DFT results

Within PBEsol on r2SCAN+rVV10 geometries, an unsupported (001) nanosheet comprising 6 cationic layers of m-HfO₂ (P21/c) (p(2×1), clean surfaces, 1 substitutional Ta at Hf sites with 1 N at O sites per 53 Å² cell, dopants in the second cation layer from the surface) (remark: the same calculation in r2SCAN+rVV10 missed its lab check) is found to have a segregation energy from the film's middle (negative if favorable) of -0.105 eV per Ta.